First-principles data

compound & symmetry & system & theory & remark & result \\
\hline
Cr5B2 & Cmmm & - & r2SCAN & - & E$_{form}$ -0.19 eV atom⁻¹ \\
ScFe$_{2}$Al$_{4}$ & I4/mmm & - & revTPSS & - & density ρ 4.36 g/cm3; DOS at the Fermi level 0.61 per eV per atom \\
LaCrCoSi2 & P4/nmm & (102) surface & PBEsol & - & electron work function 4.06 eV \\
TiNbNi$_{2}$ & Pmmn & - & r2SCAN & - & density ρ 7.70 g/cm3; E$_{compound}$ − E$_{competing}$ phases 68 meV atom⁻¹; cohesive energy (E$_{coh}$) 5.37 eV atom⁻¹; DOS at the Fermi level 0.62 per eV per atom \\
NiNb$_{2}$F$_{12}$ & R$\bar{3}$ & - & r²SCAN+U+rVV10 & the magnetic order is undecided & maximum local moment m$_{max}$ 1.76 Bohr magnetons; magnetisation μ$_{0M}$ 0.12 T; min(E$_{non}$-FM) − E$_{FM}$ -0.2 meV per magnetic atom \\
ordered In$_{2.5}$Al$_{0.5}$O$_{2}$ & P2/m & - & r2SCAN & - & density ρ 6.44 g/cm3; E$_{compound}$ − E$_{competing}$ phases 69 meV atom⁻¹; cohesive energy (E$_{coh}$) 4.23 eV atom⁻¹; DOS at the Fermi level 0.14 per eV per atom \\
Na$_{3}$Mn$_{3}$Si$_{2}$O$_{10}$ & Pm & - & r²SCAN+U & - & E(trial's own order) − E(lowest order found, collinear or not) 6.9 meV per magnetic atom; non-collinear energy gain ΔE at fixed cell and atomic positions 0.6 meV per magnetic atom; ∠(S$_{i}$, S$_{j}$) for the closest spins that are neither parallel nor antiparallel 121 deg; noncollinear (NCL) energy gain ΔE vs. the lowest collinear (CL) state 6.9 meV per magnetic atom; noncoplanar stabilization energy relative to the most stable coplanar or collinear spin configuration 0.0 meV per magnetic atom; E$_{FM}$ − E$_{min}$ (minimum over collinear and non-collinear orders) 151 meV per magnetic atom \\
K3InAs2 & Ibam & - & QSGW with the vertex & - & bandgap E$_{g}$ (QSGW + vertex) 1.69 eV; E$_{g}$^dir (QSGW + vertex) 1.69 eV \\